{"compound": "TiAu4Al3", "space_group": "P4/mmm", "method": "HSE06", "density of states within about 0.2 eV of the Fermi level [states/eV per atom]": 0.238, "shear modulus (Hill average) [GPa]": 33.30, "Young's modulus (Hill average) [GPa]": 92.73, "elastic constant C11 [GPa]": 220.8, "elastic constant C12 [GPa]": 92.06, "elastic constant C13 [GPa]": 118.6}
{"compound": "BaCaZnAs2", "space_group": "Cmc21", "method": "PET-OMat-S (machine-learned potential)", "lowest optical phonon at the zone centre (negative if imaginary) [cm⁻¹]": 61.89, "mean lattice thermal conductivity at 300 K [W/(m K)]": 1.643, "mean lattice thermal conductivity at 300 K with a single isotope of each element [W/(m K)]": 1.651}
{"compound": "BaSr3Co2Pd2N2", "space_group": "Fmmm", "system": "+0.5% equibiaxial strain in (010)", "method": "r2SCAN+SOC", "volume [Å³/atom]": 21.0}
{"compound": "BaGeO3", "space_group": "R-3", "system": "+0.5% equibiaxial strain in (11-20)", "method": "HISS", "calculated band gap [eV]": 5.97}
{"compound": "SrCuO6I", "space_group": "P312", "system": "-0.75% axial strain in the [1-100] direction", "method": "AM05", "volume [Å³/atom]": 14.0}
{"compound": "GeNb3C3Sn", "space_group": "Pmm2", "system": "(001) biaxial strain, ε∥ = +1.5%, ε⊥ = 0", "method": "HSE06", "density of states within about 0.2 eV of the Fermi level [states/eV per atom]": 0.372}
{"compound": "Sc3InN4", "space_group": "P4/mmm", "system": "+1.5% axial strain in the [001] direction", "method": "r²SCAN", "energy relative to the unstrained cell [meV/atom]": 2.153, "uniaxial stress, positive in tension [GPa]": 4.075}
{"compound": "HfTiSi", "space_group": "P4/nmm", "system": "+1.6% axial strain in the [110] direction", "method": "r²SCAN", "density of states within about 0.2 eV of the Fermi level [states/eV per atom]": 0.781, "energy relative to the unstrained cell [meV/atom]": 2.782, "uniaxial stress, positive in tension [GPa]": 3.393}